AM05 gives AgAuSn₂Sb₂ in P-4m2 an energy of mixing from AgSnSb and AuSnSb in the F-43m structure of 1.01 meV/atom.